DFT results

| Crystal | Space group | Theory | Result |
|---|---|---|---|
| B3 Cd1 K1 O6 | C2/c | r2SCAN | hole effective mass at 28° from [101] 1.4 m_e; m*h,b 7.2 m_e; hole effective mass at 3° from [10−1] 10 m_e |
| Cl1 Ho1 S1 | Pmmn | r2SCAN+rVV10 | mean atoms-in-molecules (AIM) basin volume for Ho 15.0 Å3; mean atoms-in-molecules (AIM) basin volume for S 30.3 Å3; mean atoms-in-molecules (AIM) basin volume for Cl 32.4 Å3 |
| platinum ditelluride | Cmcm | r2SCAN+rVV10 | elastic constant C44 24.8 GPa; elastic constant C55 27.7 GPa; elastic constant C66 57.6 GPa |
| C₁₃H₇Cl₂FO₂ | P2₁ | r2SCAN with spin–orbit coupling | r2SCAN band gap with spin-orbit coupling 2.93 eV |
| Ru1 Sn2 | I4/mcm | r2SCAN | Drude plasma energy ħΩ_p 5.39 eV; root mean square (RMS) electron velocity on the Fermi surface 6.45 ×10⁵ m/s; figure of merit ρ0λ 11.4 ×10⁻¹⁶ Ω m²; min. plasma freq. 4.65 eV; highest plasma frequency ωp in any direction 5.73 eV; product of resistivity and electron mean free path along the most favourable axis 10.5 ×10⁻¹⁶ Ω m² |
| ordered Ti₂In₂.₅Al₀.₅ | P4/m | r2SCAN | mean atoms-in-molecules (AIM) charge on Ti 0.90 e; mean atoms-in-molecules (AIM) charge on In -0.70 e; mean atoms-in-molecules (AIM) charge on Al -0.06 e |
| Pb1 Sb2 Te4 | R-3m | r2SCAN+rVV10 | Te 5s electron count per atom (filled states) 1.8; occupied Te 5s band center relative to the valence band maximum -11.23 eV; Te 5p electron count per atom (filled states) 4.3; occupied Te 5p band center relative to the valence band maximum -2.70 eV |
| Ba2 Ca1 Sr3 Te6 | C2/m | r2SCAN+rVV10 | elastic constant C46 -5.1 GPa |
| calcium selenate | Cmcm | r2SCAN shifted to the HSE06 gap | E_onset (direct absorption, α = 1/μm) 6.66 eV; theoretical offset of the absorption onset above the band gap 0.73 eV; E_onset (direct absorption, α = 10/μm) 7.01 eV; direct optical absorption coefficient α at λ = 589 nm 0.00 per μm; maximum theoretical PV efficiency for a 0.5-micrometer-thick absorber (direct absorption only) 0.0 % |
| Hf1 S8 Y6 | Fm-3m | r2SCAN | absorptive part of the interband relative permittivity at 0.5 eV 49; absorptive part of the interband relative permittivity at 0.75 eV 24; absorptive part of the interband relative permittivity at 1 eV 11; absorptive part of the interband relative permittivity at 1.25 eV 4.6; absorptive part of the interband relative permittivity at 1.5 eV 2.2; absorptive part of the interband relative permittivity at 2 eV 2.0 |
| Rh4Pt5 | I4/mmm | r2SCAN | local magnetic moment on Rh 0.83 μ_B |
| Ge2 Ni1 Sr2 | C2/m | r2SCAN | N(EF) 0.60 per eV per atom |
| Cl8 Fe2 Na1 | C2/m | r2SCAN+U+rVV10 | NN Fe–Cl separation 2.18 Å; NN Na–Cl separation 2.76 Å |
| Ca2 O13 Si3 Y3 | P6₃/m | r2SCAN shifted to the HSE06 gap | n∞ 1.90; high-frequency dielectric constant 3.61; refractive index at a wavelength of 589 nm 1.86; optical anisotropy Δn in the long-wavelength limit 0.120; birefringence at 589 nm 0.108; E_onset (direct absorption, α = 1/μm) 1.48 eV |
| Pd3 Zr2 | I4/mmm | r2SCAN | bulk modulus 157 GPa |
| Ac2 O7 Pu2 | Fd-3m | r2SCAN+U | magnetization 0.51 T |
| Ag2Au4Sb | I4/mmm | r2SCAN | N(EF) including spin-orbit coupling 0.35 per eV per atom |
| MgRh3B | Imm2 | r2SCAN | mean atoms-in-molecules (AIM) basin volume for Mg 5.8 Å3; mean atoms-in-molecules (AIM) basin volume for Rh 17.8 Å3; mean atoms-in-molecules (AIM) basin volume for B 6.8 Å3 |
| ordered Hf₀.₅Ti₀.₅C | R-3m | r2SCAN | Ti quadrupolar coupling magnitude 2.34 MHz; highest nuclear quadrupole resonance frequency of titanium 0.502 MHz; Vzz(C) 0.06 ×10²¹ V/m²; EFG asymmetry parameter η at the C site 0.00 |
| SrNiRuB2 | I-4m2 | r2SCAN | net magnetization 0.00 Bohr magnetons per atom |
| Ca1 In1 Y2 | P4/mmm | r2SCAN | real part of the relative permittivity at 633 nm -6.3; dielectric loss factor ε″ at 633 nm wavelength 12 |
| Au6 Sn1 Zn8 | R-3 | r2SCAN | real part of the relative permittivity at 633 nm -13; dielectric loss factor ε″ at 633 nm wavelength 21 |
| Cu1 In1 Mg2 S4 | I-42m | HSE06 | theoretical E_gap 2.41 eV |
| K1 La2 O6 Os1 | P2₁/c | r2SCAN | NN Os–O separation 1.96 Å; NN La–O separation 2.38 Å; NN K–O separation 2.49 Å |